Calculations on H2O adsorbed on a full inhibitor layer of trimethoxy(phenyl)silane (bound by SiPh(OMe)3 + H* → SiC8H11O2* + CH4O; 2.5 per nm²) on a-HfO₂ (6.7 OH/nm²) (simulation cell cross-section 1.19 nm²) with r2SCAN+rVV10 (remark: one patch of a glass that a learned potential made) yield a shortest distance from the molecule's O to the surface's Hf of 2.44 Å, a shortest distance from the molecule's H to the surface's O of 1.99 Å and a net Bader charge of the adsorbed molecule of 0.01 e.